DFT results

Task: estimate the r2SCAN+rVV10 result for a surface Si atom (bonded to 4 N; 3.6 Å below the adsorbate-free surface's top heavy atom) beside reacted MeSO3H (split into CH3O3S (on Si) and H (on N)) on amorphous Si3N4 (NH2: 4.3 nm⁻², NH: 4.3 nm⁻²) (surface coverage 0.86 nm⁻²) (remark: one small patch, and a learned potential made the glass; the surface is metastable, as it has a lower form; other products may be lower).
Answer: Si-N bond length (min) 1.73 Å and Si-N bond length (max) 1.78 Å